Relaxed structures from a DFT study of CH2CH(CH2)O adsorbed on Rh(100)

They can include metastable forms and reference structures, such as a clean host or a free molecule. Learned potentials proposed many of the starting structures, and made any amorphous part.

A slab (C3H5ORh80), relaxed in rev-vdW-DF2 with the first 48 atoms held:
89
Lattice="10.7803 0 0 0 10.7803 0 0 0 25" pbc="T T F"
Rh 0 0 6
Rh 2.695 0 6
Rh 5.39 0 6
Rh 8.085 0 6
Rh 0 2.695 6
Rh 2.695 2.695 6
Rh 5.39 2.695 6
Rh 8.085 2.695 6
Rh 0 5.39 6
Rh 2.695 5.39 6
Rh 5.39 5.39 6
Rh 8.085 5.39 6
Rh 0 8.085 6
Rh 2.695 8.085 6
Rh 5.39 8.085 6
Rh 8.085 8.085 6
Rh 1.347 1.347 7.906
Rh 4.043 1.347 7.906
Rh 6.738 1.347 7.906
Rh 9.433 1.347 7.906
Rh 1.347 4.043 7.906
Rh 4.043 4.043 7.906
Rh 6.738 4.043 7.906
Rh 9.433 4.043 7.906
Rh 1.347 6.738 7.906
Rh 4.043 6.738 7.906
Rh 6.738 6.738 7.906
Rh 9.433 6.738 7.906
Rh 1.347 9.433 7.906
Rh 4.043 9.433 7.906
Rh 6.738 9.433 7.906
Rh 9.433 9.433 7.906
Rh 0 0 9.811
Rh 2.695 0 9.811
Rh 5.39 0 9.811
Rh 8.085 0 9.811
Rh 0 2.695 9.811
Rh 2.695 2.695 9.811
Rh 5.39 2.695 9.811
Rh 8.085 2.695 9.811
Rh 0 5.39 9.811
Rh 2.695 5.39 9.811
Rh 5.39 5.39 9.811
Rh 8.085 5.39 9.811
Rh 0 8.085 9.811
Rh 2.695 8.085 9.811
Rh 5.39 8.085 9.811
Rh 8.085 8.085 9.811
Rh 4.046 1.345 11.726
Rh 6.738 1.346 11.723
Rh 9.43 1.345 11.726
Rh 1.347 1.353 11.732
Rh 1.347 4.045 11.75
Rh 4.049 4.039 11.729
Rh 6.738 4.042 11.73
Rh 9.426 4.039 11.729
Rh 1.347 6.737 11.741
Rh 4.035 6.745 11.744
Rh 6.738 6.739 11.73
Rh 9.441 6.745 11.744
Rh 1.347 9.438 11.737
Rh 4.029 9.423 11.744
Rh 6.738 9.435 11.725
Rh 9.446 9.423 11.744
Rh 2.701 0.016 13.548
Rh 10.775 0.016 13.548
Rh 5.395 5.384 13.549
Rh 8.081 5.384 13.549
Rh 5.392 0.001 13.555
Rh 8.083 0.001 13.555
Rh 2.702 2.693 13.552
Rh 5.393 2.69 13.553
Rh 8.082 2.69 13.553
Rh 10.773 2.693 13.552
Rh 2.71 5.387 13.597
Rh 10.766 5.387 13.597
Rh 2.741 8.091 13.634
Rh 5.402 8.091 13.55
Rh 8.073 8.091 13.55
Rh 10.734 8.091 13.634
O 1.348 7.867 15.156
C 0.094 5.819 15.632
C 2.602 5.819 15.632
H 3.513 6.351 15.941
H 9.963 6.351 15.941
C 1.348 6.624 15.912
H 0.137 4.835 16.128
H 2.559 4.836 16.128
H 1.348 6.956 16.977

A slab (C3H5ORh80), relaxed in rev-vdW-DF2 with the first 48 atoms held:
89
Lattice="10.7803 0 0 0 10.7803 0 0 0 25" pbc="T T F"
Rh 0 0 6
Rh 2.695 0 6
Rh 5.39 0 6
Rh 8.085 0 6
Rh 0 2.695 6
Rh 2.695 2.695 6
Rh 5.39 2.695 6
Rh 8.085 2.695 6
Rh 0 5.39 6
Rh 2.695 5.39 6
Rh 5.39 5.39 6
Rh 8.085 5.39 6
Rh 0 8.085 6
Rh 2.695 8.085 6
Rh 5.39 8.085 6
Rh 8.085 8.085 6
Rh 1.347 1.347 7.906
Rh 4.043 1.347 7.906
Rh 6.738 1.347 7.906
Rh 9.433 1.347 7.906
Rh 1.347 4.043 7.906
Rh 4.043 4.043 7.906
Rh 6.738 4.043 7.906
Rh 9.433 4.043 7.906
Rh 1.347 6.738 7.906
Rh 4.043 6.738 7.906
Rh 6.738 6.738 7.906
Rh 9.433 6.738 7.906
Rh 1.347 9.433 7.906
Rh 4.043 9.433 7.906
Rh 6.738 9.433 7.906
Rh 9.433 9.433 7.906
Rh 0 0 9.811
Rh 2.695 0 9.811
Rh 5.39 0 9.811
Rh 8.085 0 9.811
Rh 0 2.695 9.811
Rh 2.695 2.695 9.811
Rh 5.39 2.695 9.811
Rh 8.085 2.695 9.811
Rh 0 5.39 9.811
Rh 2.695 5.39 9.811
Rh 5.39 5.39 9.811
Rh 8.085 5.39 9.811
Rh 0 8.085 9.811
Rh 2.695 8.085 9.811
Rh 5.39 8.085 9.811
Rh 8.085 8.085 9.811
Rh 4.036 1.347 11.726
Rh 6.738 1.346 11.734
Rh 9.431 1.345 11.739
Rh 1.337 4.038 11.745
Rh 4.038 4.05 11.72
Rh 6.743 4.042 11.728
Rh 1.349 6.735 11.726
Rh 4.045 6.74 11.723
Rh 6.737 6.743 11.73
Rh 9.429 6.736 11.733
Rh 1.355 9.428 11.727
Rh 4.047 9.431 11.728
Rh 6.738 9.436 11.737
Rh 9.427 9.431 11.737
Rh 1.335 1.358 11.759
Rh 9.44 4.025 11.761
Rh 5.362 2.702 13.539
Rh 0.004 8.079 13.546
Rh 2.704 10.775 13.547
Rh 5.385 10.779 13.548
Rh 8.105 0.035 13.623
Rh 0.011 2.698 13.641
Rh 2.715 2.706 13.551
Rh 8.029 2.727 13.613
Rh 0.005 5.407 13.555
Rh 2.701 5.397 13.553
Rh 5.389 5.392 13.553
Rh 8.079 5.404 13.551
Rh 2.701 8.082 13.552
Rh 5.39 8.088 13.556
Rh 8.079 8.095 13.555
Rh 0.012 10.735 13.584
C 8.342 1.162 15.405
O 10.409 2.455 15.53
C 10.619 0.049 15.646
H 7.834 2.172 15.55
H 0.859 0.161 16.045
H 7.703 0.486 16.008
C 9.769 1.276 15.962
H 10.16 9.903 16.026
H 9.692 1.38 17.073

A slab (C3H5ORh80), relaxed in rev-vdW-DF2 with the first 48 atoms held:
89
Lattice="10.7803 0 0 0 10.7803 0 0 0 25" pbc="T T F"
Rh 0 0 6
Rh 2.695 0 6
Rh 5.39 0 6
Rh 8.085 0 6
Rh 0 2.695 6
Rh 2.695 2.695 6
Rh 5.39 2.695 6
Rh 8.085 2.695 6
Rh 0 5.39 6
Rh 2.695 5.39 6
Rh 5.39 5.39 6
Rh 8.085 5.39 6
Rh 0 8.085 6
Rh 2.695 8.085 6
Rh 5.39 8.085 6
Rh 8.085 8.085 6
Rh 1.347 1.347 7.906
Rh 4.043 1.347 7.906
Rh 6.738 1.347 7.906
Rh 9.433 1.347 7.906
Rh 1.347 4.043 7.906
Rh 4.043 4.043 7.906
Rh 6.738 4.043 7.906
Rh 9.433 4.043 7.906
Rh 1.347 6.738 7.906
Rh 4.043 6.738 7.906
Rh 6.738 6.738 7.906
Rh 9.433 6.738 7.906
Rh 1.347 9.433 7.906
Rh 4.043 9.433 7.906
Rh 6.738 9.433 7.906
Rh 9.433 9.433 7.906
Rh 0 0 9.811
Rh 2.695 0 9.811
Rh 5.39 0 9.811
Rh 8.085 0 9.811
Rh 0 2.695 9.811
Rh 2.695 2.695 9.811
Rh 5.39 2.695 9.811
Rh 8.085 2.695 9.811
Rh 0 5.39 9.811
Rh 2.695 5.39 9.811
Rh 5.39 5.39 9.811
Rh 8.085 5.39 9.811
Rh 0 8.085 9.811
Rh 2.695 8.085 9.811
Rh 5.39 8.085 9.811
Rh 8.085 8.085 9.811
Rh 6.738 1.348 11.73
Rh 4.049 1.351 11.73
Rh 9.426 1.351 11.73
Rh 1.348 4.037 11.732
Rh 4.046 4.045 11.726
Rh 6.738 4.044 11.723
Rh 9.43 4.045 11.726
Rh 1.348 6.732 11.737
Rh 4.03 6.747 11.744
Rh 6.738 6.735 11.725
Rh 9.446 6.747 11.744
Rh 1.348 9.433 11.741
Rh 4.035 9.425 11.744
Rh 6.738 9.431 11.73
Rh 9.441 9.425 11.744
Rh 1.348 1.346 11.75
Rh 5.395 0.006 13.549
Rh 8.081 0.006 13.549
Rh 2.701 5.374 13.548
Rh 10.775 5.374 13.548
Rh 2.71 0.002 13.596
Rh 10.767 0.003 13.597
Rh 2.702 2.697 13.552
Rh 5.394 2.7 13.553
Rh 8.082 2.7 13.553
Rh 10.773 2.697 13.552
Rh 5.392 5.389 13.555
Rh 8.083 5.389 13.555
Rh 2.741 8.079 13.633
Rh 5.402 8.079 13.55
Rh 8.073 8.079 13.55
Rh 10.734 8.08 13.634
O 1.348 8.3 15.155
C 2.608 10.345 15.631
C 0.1 10.352 15.632
C 1.352 9.543 15.911
H 3.518 9.808 15.938
H 9.967 9.823 15.943
H 2.57 0.547 16.13
H 0.147 0.555 16.128
H 1.352 9.212 16.976
